Simulation summary

compound  system  theory  remark  segregation energy with respect to the interstitial solute in bulk Mo (negative if bound) [eV]
boron at the coincidence-lattice interface of molybdenum (110) with the nitrogen-terminated (111) face of TiN  lowest-energy interstitial position, area per solute 0.98 nm², commensurate at 14:13 surface cells, twist angle of 0.8°, in-plane strains of 0.2% and -2.7% in TiN  r²SCAN  not checked against measurements; an idealized interface, with no sites tried inside the TiN  -1.64
bcc Mo Σ19 (116)[1-10] symmetric tilt grain boundary containing O  most stable interstitial segregation site, A = 0.61 nm² per solute atom  r²SCAN  this method missed its lab check  -2.74